DFT results

At the LDA level, the (001) surface of fcc Ru (slab thickness = 9.5 Å) (remark: doubtful: it includes the strain energy of another functional's geometry) shows a surface energy of 3.62 J/m2.

According to PBEsol, the (010) surface of marcasite-type OsP2 (No. 58) (slab thickness = 11.8 Å) has a surface energy of 2.14 J/m2.

According to PET-MAD-S 1.6 (machine-learned potential), the (100) surface of TiMo2RuN2 (No. 44) (slab thickness = 4.2 Å) has a surface energy of 1.85 J/m2.

According to PBEsol, the (11-20) surface of ordered PbS0.5Se0.5 (No. 156) (slab thickness = 8.4 Å) has a surface energy of 0.34 J/m2.

At the MACE-MPA-0 (machine-learned potential) level, the (100) surface of Ti3CN2 (No. 11) (slab thickness = 10.5 Å) shows a surface energy of 3.01 J/m2.

At the SevenNet-0+D3(BJ) (machine-learned potential) level, the (001) surface of Mg2ZnO3 (No. 71) (slab thickness = 9.1 Å) shows a surface energy of 2.51 J/m2.

At the optB86b-vdW level, the (0001) surface of Pt2Al3 (P-3m1) (10.5 Å film) (remark: doubtful: it includes the strain energy of another functional's geometry) shows a surface energy of 1.66 J/m2.

At the PBE level, the (010) surface of ordered NbAs0.5P0.5 (No. 44) (slab thickness = 5.1 Å) (remark: doubtful: it includes the strain energy of another functional's geometry) shows a surface energy of 2.46 J/m2.

According to PET-MAD-S 1.6 (machine-learned potential), the (11-20) surface of ordered In0.5Ga0.5N (No. 160) (slab thickness = 6.7 Å) has a surface energy of 1.46 J/m2.

According to PBEsol, the (100) surface of ordered Zr0.5Ti0.5Si (No. 31) (slab thickness = 7.5 Å) (remark: doubtful: it includes the strain energy of another functional's geometry) has a surface energy of 2.07 J/m2.

According to PET-OMAD-S (machine-learned potential), the (100) surface of Ag2GeO3 (No. 59) (slab thickness = 7.6 Å) has a surface energy of 0.66 J/m2.

According to r2SCAN, the (010) surface of ordered TaW0.5Mo1.5 (No. 38) (slab thickness = 9.2 Å) (remark: doubtful: it includes the strain energy of another functional's geometry) has a surface energy of 2.92 J/m2.

According to PBEsol, the (101) surface of L10 PdPt (slab thickness = 11.4 Å) (remark: doubtful: it includes the strain energy of another functional's geometry) has a surface energy of 1.84 J/m2.

According to optB88-vdW, the (001) surface of IrCoGeSi (No. 4) (slab thickness = 9.6 Å) (remark: doubtful: it includes the strain energy of another functional's geometry) has a surface energy of 1.54 J/m2.

At the WC level, the (110) surface of half-Heusler ScPdSb (slab thickness = 6.7 Å) (remark: doubtful: it includes the strain energy of another functional's geometry) shows a surface energy of 1.45 J/m2.

At the LDA level, the (11-20) surface of AsP (No. 160) (slab thickness = 5.4 Å) (remark: doubtful: it includes the strain energy of another functional's geometry) shows a surface energy of 0.74 J/m2.

At the r2SCAN level, the (100) surface of ordered Sc0.4In0.4Al0.2N (No. 12) (slab thickness = 13.7 Å) shows a surface energy of 2.77 J/m2.

According to PBE, the (001) surface of Pd4Se (P-421c) (8.5 Å film) (remark: doubtful: it includes the strain energy of another functional's geometry) has a surface energy of 0.99 J/m2.

According to PET-MAD-S 1.6 (machine-learned potential), the (11-20) surface of PbSnSSe (No. 160) (slab thickness = 8.4 Å) has a surface energy of 0.18 J/m2.

According to PBE, the (101) surface of ThCr2Si2-type BaRu2As2 (slab thickness = 7.9 Å) has a surface energy of 1.20 J/m2.

At the PBE level, the (001) surface of CsGaS2-mC16 (No. 15) (slab thickness = 11.0 Å) shows a surface energy of 0.36 J/m2.

According to PBEsol, the (11-20) surface of Ga2AlAs3 (P3m1) (4.1 Å film) (remark: doubtful: it includes the strain energy of another functional's geometry) has a surface energy of 0.59 J/m2.

At the PBE level, the (110) surface of ordered In0.5Ga0.5 (No. 221) (slab thickness = 7.5 Å) (remark: doubtful: it includes the strain energy of another functional's geometry) shows a surface energy of 0.28 J/m2.

At the PBEsol level, the (010) surface of SnSiO4 (Cmmm) (6.4 Å film) shows a surface energy of 1.07 J/m2.